First-principles data

| Crystal | Space group | Theory | Result |
|---|---|---|---|
| hexagonal Ga3Ag6Ca2 | P-62m | r2SCAN meta-GGA | nearest neighbours (Ag–Ga) 2.56 Å; nearest neighbours (Ca–Ag) 3.11 Å |
| monoclinic MoNaP2O7 | P2_1/c | r²SCAN+U | nearest neighbours (P–O) 1.50 Å; nearest neighbours (Mo–O) 2.06 Å; nearest neighbours (Na–O) 2.42 Å |
| monoclinic InIr6B5 | C2/m | r2SCAN meta-GGA | nearest neighbours (B–B) 1.80 Å; nearest neighbours (Ir–B) 2.07 Å; nearest neighbours (In–B) 2.65 Å |
| Li13Cd3 | Amm2 | r2SCAN meta-GGA | nearest neighbours (Li–Li) 2.83 Å; nearest neighbours (Li–Cd) 2.92 Å |